DFT results

Crystal  System  Functional  Remark  Harmonic wavenumber [cm-1]
α-cristobalite SiO2(101) with 4.9 single silanols per nm²  band of the symmetric Mo-Cl stretch of Cl bonded to Mo (one mode per cell) at the reacting site after the step O-MoCl4* + N2H4 → O-MoCl3(NHNH2)* + HCl (earlier: MoCl5 binds at O-H and loses Cl as HCl), 1.6 nm² cell  PBEsol  such values missed their lab check in r2SCAN+rVV10; the product may have lower forms; less sure, as it couples to atoms that were held  386